1. La10Sn3Sb3 in P-62m, hexagonal, neutral La vacancy defect (next to 10 La, 3 Sb and 2 Sn), 32-atom supercell: WC density of states within about 0.4 eV of the Fermi level 1.046 states/eV per atom
2. Pt2Al3 in C2/m, monoclinic: rSCAN density of states within about 0.4 eV of the Fermi level 0.177 states/eV per atom
3. La2GaSi5 in Amm2, orthorhombic: optB88-vdW density of states within about 0.4 eV of the Fermi level 0.421 states/eV per atom
4. TiTaWAl in F-43m, cubic: r2SCAN meta-GGA density of states within about 0.4 eV of the Fermi level 0.546 states/eV per atom
5. Mg2Pd8Zn in P4/mmm, tetragonal, Li atom occupying a Pd lattice site (site 1 of 3), 1 of 32 replaced: DFT (PBEsol) density of states within about 0.4 eV of the Fermi level 0.670 states/eV per atom
6. Hf2VPtN in P4/mmm, tetragonal: DFT (PBEsol) density of states within about 0.4 eV of the Fermi level 0.708 states/eV per atom
7. Ta2MoAlN2 in P4/nmm, neutral N vacancy (next to 1 Al and 5 Ta), 48-atom cell: r2SCAN+D3(BJ) density of states within about 0.4 eV of the Fermi level 0.320 states/eV per atom
8. Cs2AgPbCl6 in I4/m, tetragonal, Br atom occupying a Cl lattice site (site 1 of 2), 1 of 18 replaced: DFT (PBEsol) density of states within about 0.4 eV of the Fermi level 0.152 states/eV per atom
9. VW3CN3 in P3m1, trigonal, neutral W vacancy defect (site 1 of 3), 32-atom supercell: r2SCAN meta-GGA density of states within about 0.4 eV of the Fermi level 0.374 states/eV per atom
10. PdNiZn5 in P4/mmm, tetragonal: HSE06 hybrid DFT density of states within about 0.4 eV of the Fermi level 0.278 states/eV per atom
11. Ca2RhPd3Ge4 in P-4m2, tetragonal: r2SCAN meta-GGA density of states within about 0.4 eV of the Fermi level 0.428 states/eV per atom
12. ZrTi3Pt4Si4 in Pm, monoclinic, neutral Zr antisite on the Pt site (site 2 of 4), 24-atom supercell: DFT (PBEsol) density of states within about 0.4 eV of the Fermi level 0.523 states/eV per atom
13. L12 Pt3Ag, Ir atom occupying an Ag lattice site, 1 of 8 replaced: r2SCAN meta-GGA density of states within about 0.4 eV of the Fermi level 0.917 states/eV per atom
14. CaNi2O5 in Cmcm, orthorhombic, Cu atom occupying a Ni lattice site, 25% Cu-doped: PBEsol+SOC (remark: not the ground state) density of states within about 0.4 eV of the Fermi level 0.505 states/eV per atom, largest spin moment on one atom 0.902 μB, largest orbital moment on one atom, in size 0.080 μB
15. Ca2CuO3 in Immm, orthorhombic, Zn atom occupying a Cu lattice site, 1 of 5 replaced: HSE06 hybrid DFT density of states within about 0.4 eV of the Fermi level 0.065 states/eV per atom
16. La6In2CO in Fm-3m, cubic: r2SCAN+rVV10 density of states within about 0.4 eV of the Fermi level 0.507 states/eV per atom
17. PdAu9Ag2 in P4/mmm: optB86b-vdW density of states within about 0.4 eV of the Fermi level 0.306 states/eV per atom
18. ScCu6Si2 in P4/mmm, tetragonal, neutral O interstitial defect, 36-atom supercell: r2SCAN meta-GGA density of states within about 0.4 eV of the Fermi level 0.316 states/eV per atom
19. Au2CuIn2Sn in P-4m2, tetragonal, Pb atom occupying an In lattice site (4-fold site), 1 of 8 replaced: BEEF-vdW density of states within about 0.4 eV of the Fermi level 0.375 states/eV per atom
20. A15 Ti3Pt, Lu atom occupying a Pt lattice site, 1 of 8 replaced: DFT (PBEsol) density of states within about 0.4 eV of the Fermi level 1.224 states/eV per atom
21. ZrS in P4/nmm, tetragonal, W atom occupying a Zr lattice site, 25% W-doped: vdW-DF3-opt1 (remark: doubtful: the average over energy may be far from the value at the Fermi level itself, and can even change the other way) density of states within about 0.4 eV of the Fermi level 0.668 states/eV per atom
22. HfPt4Se10 in P-3m1, neutral Se vacancy (site 3 of 5), 45-atom cell: HISS density of states within about 0.4 eV of the Fermi level 0.142 states/eV per atom
23. CoAuCuSn3 in P-3m1, trigonal, Pd atom occupying a Cu lattice site, 1 of 6 replaced: r2SCAN+rVV10 density of states within about 0.4 eV of the Fermi level 0.484 states/eV per atom
24. Co2Pd in P-62m, hexagonal: DFT (PBEsol) density of states within about 0.4 eV of the Fermi level 0.941 states/eV per atom, spin polarisation near the Fermi level -69.50 %, largest spin moment on one atom 1.848 μB